BiNaSSe (11-20) [No. 160], 6.1 Å film
functional: HSE06@PBE
ionization potential: 5.02 eV

Al3InGa2N6 [P1], Fe substituting for Al (site 2 of 3), 1 in 9
functional: r2SCAN+rVV10
remark: doubtful: it includes the strain energy of another functional's geometry
substitution energy E_sub: 3.48 eV